First-principles data

| Compound | Symmetry | Functional | Bulk elastic modulus [GPa] |
|---|---|---|---|
| CdGaBO4 | I-4 | r²SCAN | 142 |
| strontium hafnium oxide Sr4Hf3O10 | I4/mmm | r²SCAN+rVV10 | 157 |
| Y3SnC | Pm-3m | r²SCAN | 87 |
| scandium gallium telluride Sc2GaTe | Cmcm | GGA-PBEsol | 74 |
| parkerite (Ni3Bi2S2) | - | r²SCAN+rVV10 | 74 |
| Sc2Ir5GeB2 | P4/mbm | r²SCAN | 253 |
| BeCdSn2P4 | I-4 | r²SCAN | 72 |
| WZn7Ge8As12P4 | P1 | r²SCAN | 73 |
| lithium tin telluride LiSn3Te4 | Cmmm | r²SCAN+rVV10 | 43 |
| Tb2FeC4 | Ibam | r²SCAN | 152 |
| PbVTeO6 | P-31c | r²SCAN+U | 105 |
| Na8Li9Fe4O16 | P1 | r²SCAN+U | 60 |
| strontium copper titanium oxide Sr7Cu16TiO24 | Cm | r²SCAN | 104 |
| Ti2Rh3Cu intermetallic | P4/mmm | r²SCAN | 209 |
| hafnium aluminum oxide Hf3AlO | Cmcm | r²SCAN | 159 |
| strontium vanadium oxide Sr2V5O9 | P4/mmm | GGA-PBEsol | 211 |
| ZrGeTe4 | Cmc2_1 | r²SCAN+rVV10 | 28 |
| Cu3GeSe4 | Pmn2_1 | r²SCAN | 71 |
| FeTi7F24 | P-1 | r²SCAN+U | 14 |
| CoZn4 intermetallic | I4/m | r²SCAN+rVV10 | 127 |
| ZrCuSiAs-type LaZnAsO | P4/nmm | r²SCAN+rVV10 | 79 |
| pyrochlore Tb2Hf2O7 | - | r²SCAN | 186 |
| MoFe2B4 | Immm | r²SCAN | 261 |
| Zn2SnS4 | I-42m | r²SCAN+rVV10 | 45 |